DFT results

Fm-3m PbS(111) on R-3 NiTiO3(0001)
functional: r2SCAN+rVV10 with HSE06 band edges
remark: this method missed its lab check
CBO (film relative to the substrate): -1.13 eV

I23 Bi12GeO20 (110)/Ia-3 In2O3 (110) interface
functional: r2SCAN+rVV10 with HSE06 band edges
remark: this method missed its lab check
CBO (film relative to the substrate): 1.62 eV

Fm-3m CeO2(111) on R-3m Bi2Te2Se(0001)
functional: r2SCAN+rVV10 with HSE06 band edges
remark: this method missed its lab check
CBO (film relative to the substrate): 1.28 eV

Fm-3m Cs2PtCl6(111) on R-3 CrGeTe3(0001)
functional: r2SCAN+rVV10 with HSE06 band edges
remark: this method missed its lab check
CBO (film relative to the substrate): 0.18 eV

I4/mmm Bi2O2Te (103)/P-4m2 InGaP2 (100) [zincblende (110)] interface
functional: r2SCAN+rVV10 with HSE06 band edges
CBO (film relative to the substrate): -1.32 eV

I4/mmm Ca2ZnN2 (110)/C2/c BiVO4 (110) interface
functional: r2SCAN+rVV10 with HSE06 band edges
remark: this method missed its lab check
CBO (film relative to the substrate): 0.54 eV

Fd-3m Ge(110) on Fd-3m Si(110), fit 3
functional: r2SCAN+rVV10
remark: this method missed its lab check
CBO (film relative to the substrate): 0.31 eV
experimental value: the interface of Si with Ge: conduction band offset = 0.26 eV (in size, capacitance-voltage)

Fd-3m La2Hf2O7 (110)/Fm-3m PbTe (110) interface
functional: r2SCAN+rVV10 with HSE06 band edges
remark: this method missed its lab check
CBO (film relative to the substrate): 1.83 eV

Pm-3m SrTiO3(110) on I4/mmm Bi2O2Se(103)
functional: r2SCAN+rVV10 with HSE06 band edges
CBO (film relative to the substrate): 0.80 eV

Fd-3m Si(111) on I23 Bi12GeO20(110)
functional: r2SCAN+rVV10 with HSE06 band edges
remark: this method missed its lab check
CBO (film relative to the substrate): -0.38 eV

Pnma Sn2S3 (101)/I4/mmm Bi2O2Se (103) interface
functional: r2SCAN+rVV10 with HSE06 band edges
remark: this method missed its lab check
CBO (film relative to the substrate): 1.04 eV

I4/mmm Bi2O2Te (112)/Cmc2_1 Si2N2O (100) interface
functional: r2SCAN+rVV10 with HSE06 band edges
CBO (film relative to the substrate): -3.61 eV

Fm-3m PbSe (110)/F-43m GaN (110) interface
functional: r2SCAN+rVV10 with HSE06 band edges
remark: this method missed its lab check
CBO (film relative to the substrate): -1.28 eV

Fm-3m PbS (100)/Pm-3m SrZrO3 (100) interface
functional: r2SCAN+rVV10 with HSE06 band edges
remark: this method missed its lab check
CBO (film relative to the substrate): -2.54 eV

Fm-3m PbSe(100) on Pmc21 ScAlN2(010) [wurtzite (10-10)]
functional: r2SCAN+rVV10 with HSE06 band edges
remark: this method missed its lab check
CBO (film relative to the substrate): -2.81 eV

Fd-3m Bi2Sn2O7 (110)/Pca2_1 ZrO2 (110) interface
functional: r2SCAN+rVV10 with HSE06 band edges
remark: this method missed its lab check
CBO (film relative to the substrate): -2.09 eV

Fd-3m Si (111)/P3_221 CaIr2P2 (0001) interface
functional: r2SCAN+rVV10 with HSE06 band edges
remark: this method missed its lab check
CBO (film relative to the substrate): 0.13 eV

Fm-3m SrCl2 (111)/Fm-3m PbS (111) interface
functional: r2SCAN+rVV10 with HSE06 band edges
remark: this method missed its lab check
CBO (film relative to the substrate): 2.42 eV

Fm-3m PbS(100) on I4/m Ga2Te5(121)
functional: r2SCAN+rVV10 with HSE06 band edges
remark: this method missed its lab check
CBO (film relative to the substrate): -0.36 eV

R3m BaTiO3 (11-20)/I4/mmm Bi2O2Se (103) interface
functional: r2SCAN+rVV10 with HSE06 band edges
CBO (film relative to the substrate): 0.99 eV

P4/nmm BiOF (001)/P-4m2 CdZnTe2 (100) [zincblende (110)] interface
functional: r2SCAN+rVV10 with HSE06 band edges
remark: this method missed its lab check
CBO (film relative to the substrate): -0.18 eV

R-3m Bi2Te2S (0001)/Pca2_1 HfO2 (100) interface
functional: r2SCAN+rVV10 with HSE06 band edges
remark: this method missed its lab check
CBO (film relative to the substrate): -2.83 eV

Fm-3m K2Se (110)/Pnna BiTaO4 (010) interface
functional: r2SCAN+rVV10 with HSE06 band edges
remark: this method missed its lab check
CBO (film relative to the substrate): 0.77 eV

Pnma LaYO3 (100)/Fm-3m PbS (110) interface
functional: r2SCAN+rVV10 with HSE06 band edges
remark: this method missed its lab check
CBO (film relative to the substrate): 3.44 eV